First-principles data

Formula	Symmetry	Theory	Result
Ga2Zn10Y	Fmmm, #69	DFT-r2SCAN	real part of the dielectric function at 633 nm -11; ε″(633 nm) 45
Sc2Ga2Sn	P4/mbm	DFT-r2SCAN	Ga quadrupolar coupling magnitude 28.3 MHz; highest NQR transition frequency for Ga 15.5 MHz; Sn-site Vzz -9.26 ×10²¹ V/m²; EFG asymmetry parameter η at the Sn site 0.00